Computed values

| compound | space group | case | method | remark | result | measured |
|---|---|---|---|---|---|---|
| potassium tantalum niobium oxide (K2TaNbO6) | P4/mmm | +3.6% shear strain between [001] and [100] | DFT-PBEsol | doubtful | electron effective mass m* 0.39 mₑ | - |
| Eu2ZnAl3 | R-3m | - | DFT-PBEsol | doubtful | DOS within ~0.2 eV of EF 1.216 states/eV per atom; spin polarization P close to the Fermi level 54.71 % | - |
| zirconium molybdenum chromium nitride (Zr3Mo2CrN6) | P3m1 | - | DFT-HSE06 | not the ground state | calculated Eg 0.00 eV | - |
| cesium silver indium arsenide (CsAg2In2As3) | P-4m2 | +1.5% biaxial strain in the (001) plane | SevenNet-0 (machine-learned potential) | - | energy difference ΔE with respect to the unstrained lattice 1.306 meV per atom; mean in-plane stress (negative in compression) 0.496 GPa | - |
| CdI2-type CoBr2 | - | - | DFT (LDA) | - | highest spin moment of any atom 2.390 μ_B | ordered moment 2.8 μB (hexagonal, for Co, neutron diffraction) |
| intermetallic MgIn3 | Pm-3m | - | vdW-DF-cx | - | calculated Eg 0.00 eV | - |
| SiGeO4 | F-43m | - | DFT-r2SCAN | - | min. optical phonon freq. at Γ (imag. as negative) -125.5 cm⁻¹ | - |
| intermetallic NiCu5Al2 | R-3m | - | BLYP | - | average volume per atom 13.0 A^3/atom | - |